Computed values

crystal; symmetry; functional; remark; result
GaCuTi4N2; P-6m2, #187; r2SCAN; -; "interband ε2 (0.5 eV) 41; interband ε2 (0.75 eV) 43; interband ε2 (1 eV) 42; interband ε2 (1.25 eV) 35; interband ε2 (1.5 eV) 23; interband ε2 (2 eV) 18"
Pd2BaGe; Pmmn, #59; r2SCAN; -; "unscreened plasma energy of free electrons 3.82 eV; least unscreened plasma energy over polarisations 0.92 eV; lowest plasmon 10.08 eV; plasmonic quality −ε1/ε2 at 633 nm 0.16; sunlight absorbed by an opaque piece 45 %; daylight through a 10 nm film 40 %"
AlRu2LaC; Cmcm, #63; r2SCAN; -; "electrons per atom (filled shells, La 5d) 2.1; band centre from the Fermi level (filled shells, La 5d) -2.72 eV; electrons per atom (filled shells, La 4f) 0.2; band centre from the Fermi level (filled shells, La 4f) -2.04 eV; electrons per atom (filled shells, Ru 4d) 7.3; band centre from the Fermi level (filled shells, Ru 4d) -2.56 eV"
Zn2TaN3; Cmc21; r2SCAN shifted to the HSE06 gap; -; "refractive index at 589 nm (along a) 2.59; refractive index at 589 nm (along b) 2.51; refractive index at 589 nm (along c) 2.52"
Zn2Rh4MgSi; P4/mmm, #123; r2SCAN; -; "field gradient Vzz (Si) 0.23 ×10²¹ V/m²; field gradient's asymmetry (Si) 0.00"
HgIr2Lu3; P4/mmm, #123; r2SCAN; -; resistivity times mean free path along worst axis 17.6 ×10⁻¹⁶ Ω m²
Gd2B5; P21/c, #14; r2SCAN; metallic, and in good metals electrons carry most of the heat; "bulk over shear modulus 1.32; longitudinal sound speed 6.12 km/s; transverse sound speed 3.76 km/s; mean sound speed 4.15 km/s; Debye temperature 528 K; minimum lattice thermal conductivity 1.4 W/(m K)"
ULi2O3; Cmmm, #65; r2SCAN+U; -; "field gradient Vzz (Li) 0.193 ×10²¹ V/m²; field gradient's asymmetry (Li) 0.80; quadrupole coupling size (Li) 0.187 MHz; highest NQR line (Li) 0.103 MHz"
Co2AsTe; P-6m2, #187; r2SCAN; -; formation energy -0.04 eV per atom
Cu2UP2; P-3m1, #164; r2SCAN; -; "electrons per atom (filled shells, U 6d) 2.8; electrons per atom (filled shells, U 5f) 3.0; band centre from the Fermi level (filled shells, U 5f) -0.68 eV; electrons per atom (filled shells, Cu 3d) 9.7; band centre from the Fermi level (filled shells, Cu 3d) -3.25 eV; electrons per atom (filled shells, P 3p) 3.9"
Al5GaTi2; Pbam, #55; r2SCAN; -; "nearest neighbours (Al–Al) 2.78 Å; nearest neighbours (Ti–Al) 2.78 Å; nearest neighbours (Ga–Al) 2.79 Å"
SrGa2Al; Pnma; r2SCAN; -; "mean Bader basin volume (Sr) 20.0 Å³; mean Bader basin volume (Ga) 27.9 Å³; mean Bader basin volume (Al) 15.3 Å³"
Ni5PdAl6; Cmmm; r2SCAN; -; "reflectance (450 nm) 46 %; reflectance (550 nm) 33 %; reflectance (633 nm) 32 %; reflectance (650 nm) 35 %"
C6H18Cl2N2O2; P-1, #2; r2SCAN+rVV10; -; bulk modulus 18 GPa
WTa2B2; P4/mbm, #127; r2SCAN; -; "states at Fermi level with spin-orbit coupling 0.16 per eV per atom; cohesive energy with spin-orbit coupling 7.74 eV/atom"
Nb3RhSe6; P6322, #182; r2SCAN; -; "interband ε2 (3 eV) 13; interband ε2 (5 eV) 12"